DFT results

Q: What does GGA-PBEsol give for ordered Cd0.6Hg0.4Se (space group R3m) (biaxial ε∥ = -1%, (10-10) plane) (remark: without LO-TO splitting)?
A: The ω_max(Γ) is 191 cm^-1.

Q: What does PBEsol+D3(BJ) give for RbHI2 (space group I4/mcm) (remark: without LO-TO splitting)?
A: The ω_max(Γ) is 1070 cm^-1.

Task: estimate the GGA-PBEsol result for SrIn2PbCl6 (space group R3) (remark: without LO-TO splitting).
Answer: ω_max(Γ) 232 cm^-1

Task: estimate the r²SCAN result for gamma′-Co4N (remark: without LO-TO splitting).
Answer: ω_max(Γ) 660 cm^-1

Task: estimate the GGA-PBEsol result for BeGa2SiN4 (space group I-42m) (remark: without LO-TO splitting).
Answer: ω_max(Γ) 784 cm^-1

Task: estimate the WC result for TaCu3 (space group Pm-3m) (in the unit cell of VCu3) (remark: without LO-TO splitting).
Answer: ω_max(Γ) 231 cm^-1

Task: estimate the MACE-MPA-0 (machine-learned potential) result for Ge3Si5 (space group R3m) (remark: without LO-TO splitting).
Answer: ω_max(Γ) 402 cm^-1

Q: What does r2SCAN+D3(BJ) give for Ba2AlTaO6 (space group Fm-3m) (remark: without LO-TO splitting)?
A: The ω_max(Γ) is 791 cm^-1.